{"formula": "(0001) face of beta-Si3N4 carrying 6.0 NH2 sites and 6.0 NH sites per nm²", "case": "loss peak (mostly the N-H stretch of weakly hydrogen-bonded NH bonded to two Si) in the infrared difference spectrum (after less before, reacting groups only, field normal to the surface, 20 cm-1 line width) of the step Mo(CO)6 → Mo(CO)5* + CO, 1.5 nm² cell", "xc": "r2SCAN+rVV10", "remark": "such values missed their lab check in r2SCAN+rVV10; the product may have lower forms", "harmonic wavenumber [cm-1]": 3394}
{"formula": "solid Mo(C6H9)(C5H5)(CO)2 (C6H9 has SMILES C1=CCCC[CH-]1)", "case": "molecular crystal, space group P21/c, 4 formula units per primitive cell, hypothetical packing copied from the Cr analogue", "xc": "PBE0-D4//rev-vdW-DF2", "remark": "the same calculation in rev-vdW-DF2 missed its lab check on differences between like compounds", "static sublimation energy (no vibrations) [kJ/mol]": 96.7, "sublimation enthalpy at 298 K (estimated as the static energy minus 2RT) [kJ/mol]": 91.8, "D4 dispersion part of the static sublimation energy [kJ/mol]": 98.9}
{"formula": "Si(110)-H surface", "case": "reaction Si3H8(g) + H* → Si2H5* + SiH4(g) (exchange with a surface group; the molecule's Si atom gives one of its own H atoms to the leaving group, and takes the surface's) at a surface Si atom, 1.25 nm² cell", "xc": "rev-vdW-DF2//r2SCAN+rVV10", "remark": "not checked against measurements", "activation barrier (from the adsorbed state) [eV]": 1.65, "transition-state energy (relative to the separated reactants) [eV]": 1.30, "reverse barrier (from the adsorbed products) [eV]": 1.72, "overall barrier (largest rise from any state to a later one, desorption included) [eV]": 1.65}
{"formula": "Ru (0001), bare", "case": "MoCl5 adsorbed on a full inhibitor layer of aniline (bound by aniline → C6H6N* + ½ H2; 1.9 per nm²), 1.57 nm² cell", "xc": "transition-state theory on rev-vdW-DF2//r2SCAN+rVV10", "remark": "not checked against measurements; its electronic state is in doubt; the inhibitors move aside, over an unknown barrier; with estimated vibrations", "Arrhenius activation energy of molecular desorption (400 °C) [eV]": 3.78, "log10 of the rate constant of molecular desorption in s⁻¹ (250 °C)": -17.8, "log10 of the rate constant of molecular desorption in s⁻¹ (400 °C)": -9.7, "log10 of the rate constant of molecular desorption in s⁻¹ (550 °C)": -4.5}
{"formula": "bare (111)-oriented rhodium surface", "case": "Cl atom (in Cl2Si; bonded to Si; one of 2 alike) of reacted Si2Cl6 (split into 2 × Cl2Si (on Rh) and 2 × Cl (on Rh)), coverage 1.01 per nm²", "xc": "r2SCAN+rVV10", "remark": "other products may be lower", "bond length Cl-Si [Å]": 2.05, "height above the adsorbate-free surface's top heavy atom [Å]": 3.7}
{"formula": "aluminum monophosphide (AlP)", "sg": "F-43m", "case": "90° Shockley partial dislocation, Burgers vector 1/6⟨112⟩, line along ⟨110⟩, glide plane (111), core structure: glide set, with the single-period reconstruction, dipole array with cores 19 Å apart", "xc": "dielectric-dependent r2SCAN hybrid on r2SCAN geometries", "remark": "not checked against measurements; the cell has little or no gap, so it may not be converged", "line energy (core, elastic and stacking fault parts, mean of the Al and P cores) [eV/Å]": 0.752}
{"formula": "SiO2/4H-SiC structure (polar faces) after nitridation", "case": "Si atom (bonded to 2 O at 1.61 to 1.66 Å, 1 N at 1.75 Å and 1 Si at 2.45 Å; 1.4 Å from the defect's centre; 1.3 Å into the amorphous SiO2 from the interface at the Si face (0001) of 4H-SiC) at an O vacancy (charge 0; 0.9 Å into the amorphous SiO2 from the interface at the Si face (0001) of 4H-SiC) in a stack", "xc": "r2SCAN ΔSCF on HSE06 geometries", "remark": "atoms' shifts narrowly missed their lab check; one small model of the interface; the frozen core made Si's shifts 12% too large in test molecules; includes this model's interface dipole", "core-level Si 2p binding-energy shift (relative to the mean line inside the 4H-SiC without the defect) [eV]": 1.11}
{"formula": "low-density a-InGaZnO4 (ρ = 5.24 g/cm³)", "case": "O atom (bonded to 3 In and 1 Ga; 3.86 Å from the defect) at interstitial H (charge +1; as a hydroxyl; nearest metals Zn at 2.5 Å, Zn at 2.5 Å, In at 2.8 Å, In at 2.8 Å and Ga at 2.9 Å)", "xc": "DFT (r2SCAN)", "remark": "such values missed their lab check; a learned potential made the glass; includes a lasting rearrangement of the glass", "quadrupole coupling C_Q of ¹⁷O [MHz]": 2.66, "field-gradient asymmetry η": 0.17}
{"formula": "W (110), bare", "case": "reaction HfCp(OMe)3 → C8H13HfO3* + H* (by C-H scission; HfCp(OMe)3 = (cyclopentadienyl)trimethoxohafnium) at a full inhibitor layer of bis(dimethylamino)dimethylsilane (bound by SiMe2(NMe2)2 → SiC4H12N* + C2H6N*; 1.3 per nm²), less one molecule per cell,, 1.48 nm² cell", "xc": "rev-vdW-DF2//r2SCAN+rVV10", "remark": "not checked against measurements", "transition-state energy (relative to the separated reactants) [eV]": -2.18, "activation barrier (from the adsorbed state) [eV]": 0.09, "shift of the transition-state energy by the inhibitor (inhibited less uninhibited surface, each at its best site) [eV]": 0.49, "reaction energy (from the separated reactants to the adsorbed products) [eV]": -3.23}
{"formula": "gaseous MoHF3", "xc": "ωB97M(2)//PBE0-D3(BJ)", "energy of the broken-symmetry singlet relative to the triplet [kJ/mol]": 38.3}
{"formula": "tetragonal perovskite barium titanium oxide", "case": "As(Ba), with the pure elements as reservoirs", "xc": "hybrid DFT (HSE06)", "remark": "the perfect host is probably unstable at 0 K; not checked against measurements", "formation energy with Fermi level in mid gap [eV]": 4.30, "most stable charge with Fermi level in mid gap [e]": 1, "formation energy with Fermi level at valence band top (charge +3) [eV]": 1.61, "formation energy with Fermi level at valence band top (charge +2) [eV]": 1.93, "formation energy with Fermi level at valence band top (charge +1) [eV]": 2.62}
{"formula": "(CH3)3CN adlayer on Si-terminated Mo5Si3(110)", "case": "1.68 nm² cell", "xc": "RPBE//rev-vdW-DF2", "remark": "not checked against measurements; the surface itself rearranges; a forced packing, past saturation", "mean formation energy per adsorbate (4.8 per nm², against CH4(g), NH3(g) and H2(g)) [eV]": 4.95}